First-principles data

| compound | symmetry | system | theory | result |
|---|---|---|---|---|
| MgLuZn | P-62m | - | r²SCAN | density of states N(E) averaged over approximately EF ± 0.2 eV 0.594 states/eV per atom |
| ZnAg | R-3m | on the lattice of AuAg | r²SCAN | density of states N(E) averaged over approximately EF ± 0.2 eV 0.278 states/eV per atom; ⟨vF⟩ 12.68 10⁵ m/s; polarization-averaged intraband plasma energy 8.850 eV; bare in-plane plasma frequency ωp,ab 8.735 eV; intraband plasma frequency ωp (E ∥ c) 9.076 eV; (ρλ)_avg over directions 8.912 10⁻¹⁶ Ω m² |